[DFT (r2SCAN)] La2Sc2O5 (Imma): density = 5.68 g/cm³, energy above competing phases = 88 meV/atom, cohesive energy = 6.81 eV/atom, states at Fermi level = 0.04 per eV per atom
[DFT (r2SCAN)] Ti5Sn2H8 (P4/mmm): density = 5.34 g/cm³, cohesive energy = 3.70 eV/atom, states at Fermi level = 0.43 per eV per atom